Within GGA-PBEsol, Hf randomly substituted for Cu in cubic copper (Cu) (space group Fm-3m, #225) (2.9 per 100 lattice sites) is found to have a typical dNN(Hf–Hf) of 4.00 Å, a typical distance d(Hf–Cu) to the closest Cu atom of 2.58 Å and a typical dNN(Cu–Cu) of 2.49 Å.